First-principles data

The (01-12) surface of Ba4HfRu3O12 (R-3m) (ending in BaO over BaO2, from the bulk band edges) was studied in HSE06 hybrid DFT, where its VBM depth below vacuum equals 3.83 eV.

Within HSE06 hybrid DFT, the (001) surface of Ca(H2SO4)2(HSO4)2 (P-1) (ending in HO over O, from the bulk band edges) is found to have a VBM depth below vacuum of 9.39 eV.

The (110) surface of rock-salt MgS (Fm-3m) (ending in MgS over MgS, from the bulk band edges) was studied in r2SCAN meta-GGA, where its VBM depth below vacuum equals 5.74 eV.

AsLi3(10-11) surface (P63/mmc) (Li-terminated, with 2 Li beneath, from the bulk band edges) was studied in HSE06 hybrid DFT, where its VBM depth below vacuum equals 3.21 eV.

Ge2Nb2Ru3(10-11) surface (R3m) (Ge-terminated, with Ru, Nb, Ru, Ge and Ru beneath, from the bulk band edges) was studied in r2SCAN meta-GGA, where its VBM depth below vacuum equals 4.47 eV.

Ca2O7Ta2(1 1 0) surface (C2/m) (O-terminated, with O and Ca beneath, from the bulk band edges) was studied in r2SCAN meta-GGA, where its VBM depth below vacuum equals 7.46 eV.

AsS3Sb(1 0 2) surface (Pnma) (terminated by half a plane of S, with Sb beneath, from the bulk band edges) was studied in r2SCAN+rVV10, where its VBM depth below vacuum equals 5.56 eV.

double perovskite La2NiO6Ru(1 0 -1) surface (terminated by 2 O, with O beneath, from the bulk band edges) was studied in r2SCAN meta-GGA, where its VBM depth below vacuum equals 4.23 eV.

The (001) surface of Sr3MoN4 (C2/c) (ending in Sr over N, from the bulk band edges) was studied in r2SCAN meta-GGA, where its VBM depth below vacuum equals 3.14 eV.

Within r2SCAN meta-GGA, the (001) surface of La2ScRhO6 (P21/c) (ending in half a plane of La2O2 over 2 O, from the bulk band edges) is found to have a VBM depth below vacuum of 3.23 eV.

Within r2SCAN+rVV10, ordered GaSb0.25As0.75(2 1 0) surface (P-43m) (terminated by half a plane of Ga, with Ga and 2 As beneath, from the bulk band edges) is found to have a VBM depth below vacuum of 4.85 eV.

Within HSE06 hybrid DFT, Mg3P2(1 1 0) surface (Ia-3) (Mg2P-terminated, with Mg2P2 beneath, from the bulk band edges) is found to have a VBM depth below vacuum of 5.34 eV.

LuO6V2(0 1 1) surface (P-1) (O-terminated, with O, O and V beneath, from the bulk band edges) was studied in r2SCAN+U, where its VBM depth below vacuum equals 6.12 eV.

Within r2SCAN+U, CoCs3N6O12(1 1 0) surface (Fm-3) (terminated by O (out of N2O), with 2 O, 2 N (out of N2O) and O beneath, from the bulk band edges) is found to have a VBM depth below vacuum of 6.96 eV.

F6MgMnZn(10-10) surface (P-31c) (terminated by ZnF2 (out of MgZnF4), with MgF2 (out of MgZnF4) and Mn2F4 beneath, from the bulk band edges) was studied in r2SCAN+U, where its VBM depth below vacuum equals 6.43 eV.

The (10-10) surface of Mg2ZnO3 (P-3m1) (ending in O (out of MgO) over Mg (out of MgO) and ZnO, from the bulk band edges) was studied in r2SCAN meta-GGA, where its VBM depth below vacuum equals 7.97 eV.